amorphous Al2O3 with 7.2 F per nm², HfCl4 adsorbed on a full inhibitor layer of (dimethylamino)trimethylsilane (bound by SiMe3(NMe2) → SiMe3(NMe2)*; 0.9 per nm²), 1.11 nm² cell by r2SCAN+rVV10 (remark: one patch of a glass that a learned potential made; the slab has a lower form) -> nearest-neighbor distance from the molecule's Hf to surface F 2.26 angstrom, precursor Hf height above the top non-hydrogen atom of the undisturbed layer -1.3 angstrom, net Bader charge on the adsorbed molecule -0.05 e